CdTiTeO6 (P-31m); r²SCAN; mass density 5.497 g/cc; average nearest-neighbour interatomic distance 1.984 Å; a 5.253 Å; c-axis length 9.705 Å